Computed values

Crystal; Space group; Theory; Remark; Result; experiment
Mg2OS; I-42d; MACE-MPA-0+D3(BJ) (machine-learned potential); -; "elastic stiffness constant C44 42.02 GPa; Poisson's ratio νH in the Hill approximation 0.369; aggregate compressional wave velocity VP 6.489 km/s; transverse elastic wave velocity in the polycrystal 2.954 km/s; elastic Debye temperature θD 390.0 K"; -
Ag4Cu5; P3m1; EAM (force field); -; "elastic stiffness constant C44 30.89 GPa; Poisson's ratio νH in the Hill approximation 0.373"; -
2H-tungsten(IV) telluride; -; r2SCAN+rVV10; -; "elastic stiffness constant C44 19.15 GPa; Poisson's ratio νH in the Hill approximation 0.182"; -
Pt5Ni4; I4/mmm; MEAM (force field); -; "elastic stiffness constant C44 98.82 GPa; Poisson's ratio νH in the Hill approximation 0.363; aggregate compressional wave velocity VP 4.465 km/s; transverse elastic wave velocity in the polycrystal 2.069 km/s; elastic Debye temperature θD 292.9 K"; -
SrPdMnGe₂; I4̄m2, No. 119; PET-OMat-S (machine-learned potential); -; "elastic stiffness constant C44 53.80 GPa; Poisson's ratio νH in the Hill approximation 0.268; aggregate compressional wave velocity VP 4.559 km/s; transverse elastic wave velocity in the polycrystal 2.565 km/s; elastic Debye temperature θD 317.9 K"; -
MnFe₃Ni; I4mm, No. 107; MEAM (force field); -; "elastic stiffness constant C44 103.5 GPa; Poisson's ratio νH in the Hill approximation 0.333; aggregate compressional wave velocity VP 5.506 km/s; transverse elastic wave velocity in the polycrystal 2.758 km/s; elastic Debye temperature θD 404.7 K"; -
Nb4Co3; P6/mmm; PET-OMat-S (machine-learned potential); -; "elastic stiffness constant C44 58.49 GPa; Γ-point frequency of the computational cell's topmost phonon branch 362.6 cm⁻¹; Poisson's ratio νH in the Hill approximation 0.300; aggregate compressional wave velocity VP 5.862 km/s; transverse elastic wave velocity in the polycrystal 3.132 km/s; elastic Debye temperature θD 424.5 K"; -
Pd3Ni7; P-6m2; EAM (force field); -; "elastic stiffness constant C44 42.66 GPa; Poisson's ratio νH in the Hill approximation 0.326"; -
BaSr2Al2SnO9; P-3m1; MACE-MPA-0 (machine-learned potential); -; "elastic stiffness constant C44 69.34 GPa; Γ-point frequency of the computational cell's topmost phonon branch 685.6 cm⁻¹; energy of mixing ΔE_mix (reference states: Sr₃Al₂SnO₉ and Ba₃Al₂SnO₉, both in space group P3̄m1) 7.944 meV atom⁻¹; Poisson's ratio νH in the Hill approximation 0.292; aggregate compressional wave velocity VP 6.596 km/s; transverse elastic wave velocity in the polycrystal 3.574 km/s"; -
Sc₂C₃N₆; R32, No. 155; DFT-HSE06; -; "elastic stiffness constant C44 32.35 GPa; Poisson's ratio νH in the Hill approximation 0.338; aggregate compressional wave velocity VP 7.905 km/s; transverse elastic wave velocity in the polycrystal 3.907 km/s; elastic Debye temperature θD 546.1 K"; -
CoNi₂; P3̄m1, No. 164; PET-OMat-S (machine-learned potential); -; "elastic stiffness constant C44 83.12 GPa; Poisson's ratio νH in the Hill approximation 0.284; aggregate compressional wave velocity VP 5.992 km/s; transverse elastic wave velocity in the polycrystal 3.291 km/s; elastic Debye temperature θD 494.4 K"; -
BaBeAsH; P3m1, No. 156; DFT-PBEsol; -; "elastic stiffness constant C44 50.89 GPa; Poisson's ratio νH in the Hill approximation 0.196; aggregate compressional wave velocity VP 4.793 km/s; transverse elastic wave velocity in the polycrystal 2.946 km/s; elastic Debye temperature θD 369.9 K"; -
RhPt₄Al₅; P4/m, No. 83; MACE-MPA-0 (machine-learned potential); doubtful: it relaxed to a cell whose proportions differ from the given one's by over 8%; "elastic stiffness constant C44 69.24 GPa; Poisson's ratio νH in the Hill approximation 0.364; aggregate compressional wave velocity VP 4.970 km/s; transverse elastic wave velocity in the polycrystal 2.299 km/s; elastic Debye temperature θD 317.2 K"; -
RbCdInBr₆; P312, No. 149; MACE-MPA-0+D3(BJ) (machine-learned potential); -; "elastic stiffness constant C44 6.32 GPa; Poisson's ratio νH in the Hill approximation 0.325; aggregate compressional wave velocity VP 2.219 km/s; transverse elastic wave velocity in the polycrystal 1.130 km/s; elastic Debye temperature θD 114.6 K"; -
InSbO₃; R3m, No. 160; MACE-MPA-0 (machine-learned potential); -; "elastic stiffness constant C44 8.72 GPa; Poisson's ratio νH in the Hill approximation 0.389; aggregate compressional wave velocity VP 3.834 km/s; transverse elastic wave velocity in the polycrystal 1.636 km/s; elastic Debye temperature θD 216.0 K"; -
A7 elemental antimony; -; PET-OMat-S (machine-learned potential); -; "elastic stiffness constant C44 23.46 GPa; Poisson's ratio νH in the Hill approximation 0.283; aggregate compressional wave velocity VP 3.205 km/s; transverse elastic wave velocity in the polycrystal 1.764 km/s; elastic Debye temperature θD 184.2 K"; C44 39.6 GPa (trigonal, single crystal, 298 K), Poisson's ratio 0.251, longitudinal speed of sound 3.14 km/s (298 K), transverse speed of sound 1800 m/s (α-As type), Debye temperature 211 K (rhombohedral, 0 K)
PtNiCu₂; I4̄m2, No. 119; DFT-PBEsol; -; "elastic stiffness constant C44 106.3 GPa; Poisson's ratio νH in the Hill approximation 0.351"; -
TlAlPo₂; I4/mcm, No. 140; PET-MAD-S 1.6 (machine-learned potential); -; "elastic stiffness constant C44 12.52 GPa; Poisson's ratio νH in the Hill approximation 0.289; aggregate compressional wave velocity VP 2.214 km/s; transverse elastic wave velocity in the polycrystal 1.205 km/s; elastic Debye temperature θD 122.7 K"; -
InGa₃ScAlN₆; R3, No. 146; PET-OMat-S (machine-learned potential); -; "elastic stiffness constant C44 75.83 GPa; Γ-point frequency of the computational cell's topmost phonon branch 692.7 cm⁻¹; energy of mixing ΔE_mix (reference states: InGa₃Al₂N₆ and InGa₃Sc₂N₆, both in space group R3) 3.222 meV atom⁻¹; Poisson's ratio νH in the Hill approximation 0.282; aggregate compressional wave velocity VP 6.926 km/s; transverse elastic wave velocity in the polycrystal 3.817 km/s"; -
Mg₂YAg; F4̄3m, No. 216; DFT-PBEsol; -; "elastic stiffness constant C44 39.42 GPa; Poisson's ratio νH in the Hill approximation 0.303; aggregate compressional wave velocity VP 4.377 km/s; transverse elastic wave velocity in the polycrystal 2.325 km/s; elastic Debye temperature θD 277.7 K"; -
TiMo₈; I4/mmm, No. 139; PET-OMat-S (machine-learned potential); -; "elastic stiffness constant C44 80.67 GPa; Poisson's ratio νH in the Hill approximation 0.316; aggregate compressional wave velocity VP 6.170 km/s; transverse elastic wave velocity in the polycrystal 3.199 km/s; elastic Debye temperature θD 425.1 K"; -
Zr₂AuAg; I4/mmm, No. 139; PET-MAD-S 1.6 (machine-learned potential); -; "elastic stiffness constant C44 69.73 GPa; Poisson's ratio νH in the Hill approximation 0.366; aggregate compressional wave velocity VP 3.776 km/s; transverse elastic wave velocity in the polycrystal 1.737 km/s; elastic Debye temperature θD 216.1 K"; -
Ag₃CuAl₂; P4mm, No. 99; PET-OMAD-S (machine-learned potential); -; "elastic stiffness constant C44 41.00 GPa; Poisson's ratio νH in the Hill approximation 0.376; aggregate compressional wave velocity VP 4.313 km/s; transverse elastic wave velocity in the polycrystal 1.923 km/s; elastic Debye temperature θD 260.5 K"; -
TaNb2Ge2; P4/mbm; PET-MAD-S 1.6 (machine-learned potential); -; "elastic stiffness constant C44 98.81 GPa; Poisson's ratio νH in the Hill approximation 0.284; aggregate compressional wave velocity VP 5.190 km/s; transverse elastic wave velocity in the polycrystal 2.850 km/s; elastic Debye temperature θD 371.1 K"; -